Computed values

Formula; Symmetry; System; Method; Remark; Change in volume [%]
trigonal ordered SnReSe2.5Te1.5; P3m1; at 6 gigapascals; r2SCAN+rVV10; -; -10.30
tetragonal CoCuO4; I4_1md; at 8 gigapascals; DFT (PBEsol); -; -3.514
tetragonal Ti4NbCo5; P4/mmm; at 12 gigapascals; DFT (PBEsol); -; -5.093
rhombohedral ordered Zr0.75Ti0.25S2; R-3m; at 4 gigapascals; HSE06+D3; -; -10.27
tetragonal Zr4GaSi; I422; at 1.5 gigapascals; r2SCAN meta-GGA; -; -1.213
tetragonal Rh5Ni2; I4/mmm; at 6 gigapascals; DFT (PBEsol); -; -2.139
RuCoNi2Si8; R-3m; at 12 GPa; r2SCAN meta-GGA; -; -5.570
rhombohedral Ge2Si3C2; R3m; at 4.5 gigapascals; r2SCAN meta-GGA; -; -3.557
Rh; R-3m; at 1.5 GPa; r2SCAN meta-GGA; -; -0.526
L10 FePt; P4/mmm; at 4 GPa; DFT (PBEsol); -; -1.621
tetragonal WPd7; I4/mmm; at 3 gigapascals; r2SCAN meta-GGA; -; -1.386
tetragonal Rb4HfS4; I-42m; at 4 gigapascals; HSE06 hybrid DFT; -; -27.40
HgB2C8N8; P-3m1; at 1 GPa; HSE06+D3; -; -4.884
trigonal HfSnSe2Te2; P3m1; at 1.5 gigapascals; r2SCAN+D3(BJ); -; -4.568
tetragonal ordered Rb0.5K0.5CuC2; P-4m2; at 2 gigapascals; HSE06 hybrid DFT; -; -10.54
tetragonal MnFePtNi; P4mm; at 12 gigapascals; DFT (PBEsol); "not the ground state; doubtful: the cell's symmetry or starting geometry may have kept it from a lower structure"; -8.882